C6O3N6 (P21)
functional: G₀W₀@r2SCAN
calculated excess of the least direct gap over the band gap by G0W0, before the exciton: 0.11 eV

SrCaSi2F12 (P-42m)
functional: G₀W₀@r2SCAN
calculated excess of the least direct gap over the band gap by G0W0, before the exciton: 0.00 eV

lithium aluminum ditelluride (I-42d, tetragonal)
functional: G₀W₀@r2SCAN
calculated excess of the least direct gap over the band gap by G0W0, before the exciton: 0.00 eV

GaInS3 (Cmc2_1, orthorhombic)
functional: G₀W₀@r2SCAN
calculated excess of the least direct gap over the band gap by G0W0, before the exciton: 0.15 eV